Computed values

According to DFT (r2SCAN), Ti2IrPtCu2In2 (P-4m2) has a N(EF) of 0.64 per eV per atom. According to DFT (r2SCAN), EuGaRu (No. 129) has a N(EF) of 1.11 per eV per atom. At the DFT (r2SCAN) level, IrMo₄Zr₉ (No. 194) shows a N(EF) of 0.91 per eV per atom. At the DFT (r2SCAN) level, Ag₃Ba₄Ga (No. 25) shows a N(EF) of 0.65 per eV per atom. According to DFT (r2SCAN), Ca3In3Ga8 (Immm) has a N(EF) of 0.30 per eV per atom. According to DFT (r2SCAN), Cu₅Mg (No. 12) has a N(EF) of 0.29 per eV per atom. According to DFT (r2SCAN), TiZn₃Zr₁₂ (No. 123) has a N(EF) of 0.93 per eV per atom. At the DFT (r2SCAN) level, Bi₂PdPt₂ (No. 166) shows a N(EF) of 0.38 per eV per atom.